{"formula": "CuZnPS₄", "sg": "I4̄", "case": "temperature: 300, carriers: holes, doping: 19", "xc": "r²SCAN", "mobility of holes at 300 K by AMSET along the second-best axis [cm²/(V s)]": 15, "share of polar phonons in the pure crystal's scattering of holes at 300 K [%]": 96, "mobility with 10¹⁹ holes per cm³ at 300 K by AMSET [cm²/(V s)]": 17, "conductivity with 10¹⁹ holes per cm³ at 300 K by AMSET [S/cm]": 27, "peak figure of merit with holes at 300 K for an assumed lattice": 0.24, "holes' deformation potential [eV]": 1.0}
{"formula": "ErTeI", "sg": "Pmmn", "case": "temperature: 300, carriers: holes, doping: 19", "xc": "r²SCAN", "mobility of holes at 300 K by AMSET along the second-best axis [cm²/(V s)]": 35, "conductivity with 10¹⁹ holes per cm³ at 300 K by AMSET [S/cm]": 97, "holes' deformation potential [eV]": 2.0}
{"formula": "KHoS₂", "sg": "P6₃/mmc", "case": "temperature: 300, carriers: holes, doping: 19", "xc": "r²SCAN", "mobility of holes at 300 K by AMSET along the second-best axis [cm²/(V s)]": 20, "share of polar phonons in the pure crystal's scattering of holes at 300 K [%]": 94, "mobility with 10¹⁹ holes per cm³ at 300 K by AMSET [cm²/(V s)]": 19, "conductivity with 10¹⁹ holes per cm³ at 300 K by AMSET [S/cm]": 30, "holes' deformation potential [eV]": 2.5}
{"formula": "ordered CuI₀.₅Br₀.₅", "sg": "P4̄m2", "case": "temperature: 300, carriers: holes, doping: 19", "xc": "r²SCAN", "mobility of holes at 300 K by AMSET along the second-best axis [cm²/(V s)]": 13, "share of polar phonons in the pure crystal's scattering of holes at 300 K [%]": 93, "mobility with 10¹⁹ holes per cm³ at 300 K by AMSET [cm²/(V s)]": 19, "conductivity with 10¹⁹ holes per cm³ at 300 K by AMSET [S/cm]": 30, "peak figure of merit with holes at 300 K for an assumed lattice": 0.32, "holes' deformation potential [eV]": 2.9}